trigonal LaOs$_3$O$_9$ in P$\bar{3}$c1
functional: HSE06
largest atom-resolved magnetic moment: 1.16 Bohr magnetons
μ_0M_s: 0.00 T